Computed values

Crystal	Symmetry	Functional	Result
KNaNbOF5	No. 33	DFT (r2SCAN)	second-order elastic constant C11 45.1 GPa; second-order elastic constant C12 27.1 GPa; second-order elastic constant C13 10.5 GPa; second-order elastic constant C22 48.3 GPa; second-order elastic constant C23 19.9 GPa; second-order elastic constant C33 64.2 GPa
RbAu(IO3)4	C2	DFT (r2SCAN)	second-order elastic constant C44 14.1 GPa; second-order elastic constant C55 21.1 GPa; second-order elastic constant C66 13.4 GPa; second-order elastic constant C15 -1.1 GPa; second-order elastic constant C25 -5.2 GPa; second-order elastic constant C35 8.0 GPa
AgGaSnSe4	No. 82	r2SCAN+rVV10 and r2SCAN	second-order elastic constant C16 -0.4 GPa
CaZn7O8	No. 156	DFT (r2SCAN)	second-order elastic constant C11 188 GPa; second-order elastic constant C12 121 GPa; second-order elastic constant C13 108 GPa; second-order elastic constant C33 184 GPa; second-order elastic constant C44 34.3 GPa; second-order elastic constant C14 1.9 GPa
SnSbBS4	No. 4	r2SCAN+rVV10 and r2SCAN	second-order elastic constant C11 33.9 GPa; second-order elastic constant C12 2.1 GPa; second-order elastic constant C13 9.7 GPa; second-order elastic constant C22 113 GPa; second-order elastic constant C23 0.8 GPa; second-order elastic constant C33 35.0 GPa
BaMnIrO6	No. 149	r2SCAN+U and HSE06	second-order elastic constant C11 200 GPa; second-order elastic constant C12 97.5 GPa; second-order elastic constant C13 62.5 GPa; second-order elastic constant C33 122 GPa; second-order elastic constant C44 35.8 GPa; second-order elastic constant C15 -15.9 GPa
ordered Mg0.5Zn0.5S	No. 8	DFT (r2SCAN)	second-order elastic constant C46 -1.0 GPa
Ca2YSbO6	No. 146	DFT (r2SCAN)	second-order elastic constant C11 265 GPa; second-order elastic constant C12 116 GPa; second-order elastic constant C13 96.3 GPa; second-order elastic constant C33 174 GPa; second-order elastic constant C44 81.5 GPa; second-order elastic constant C14 -5.8 GPa
Ca8N4S	No. 216	DFT (r2SCAN)	second-order elastic constant C11 63.9 GPa; second-order elastic constant C12 50.1 GPa; second-order elastic constant C44 27.9 GPa
CdSnAsP	No. 9	r2SCAN+rVV10 and r2SCAN	second-order elastic constant C11 106 GPa; second-order elastic constant C12 31.3 GPa; second-order elastic constant C13 51.0 GPa; second-order elastic constant C22 106 GPa; second-order elastic constant C23 51.3 GPa; second-order elastic constant C33 84.5 GPa
Gd3NbO7	No. 20	DFT-PBEsol	second-order elastic constant C11 168 GPa; second-order elastic constant C12 79.3 GPa; second-order elastic constant C13 102 GPa; second-order elastic constant C22 270 GPa; second-order elastic constant C23 113 GPa; second-order elastic constant C33 291 GPa
Al5As2PSe3	No. 25	DFT (r2SCAN)	second-order elastic constant C11 122 GPa; second-order elastic constant C12 14.3 GPa; second-order elastic constant C13 37.7 GPa; second-order elastic constant C22 111 GPa; second-order elastic constant C23 35.4 GPa; second-order elastic constant C33 82.3 GPa
CdBeTe2	No. 115	r2SCAN+rVV10 and r2SCAN	second-order elastic constant C11 84.3 GPa; second-order elastic constant C12 23.4 GPa; second-order elastic constant C13 40.9 GPa; second-order elastic constant C33 79.1 GPa; second-order elastic constant C44 27.7 GPa; second-order elastic constant C66 14.5 GPa
SrTiGe2O7	No. 5	DFT (r2SCAN)	second-order elastic constant C44 78.9 GPa; second-order elastic constant C55 79.9 GPa; second-order elastic constant C66 53.0 GPa; second-order elastic constant C15 7.7 GPa; second-order elastic constant C25 32.2 GPa; second-order elastic constant C35 17.9 GPa
Na2ZnSi2O6	No. 43	DFT (r2SCAN)	second-order elastic constant C44 45.0 GPa; second-order elastic constant C55 54.8 GPa; second-order elastic constant C66 44.4 GPa
low-temperature argyrodite Li6PS5I	-	DFT (r2SCAN)	second-order elastic constant C44 15.0 GPa; second-order elastic constant C55 14.3 GPa; second-order elastic constant C66 14.0 GPa; second-order elastic constant C15 0.7 GPa; second-order elastic constant C25 0.4 GPa; second-order elastic constant C35 0.6 GPa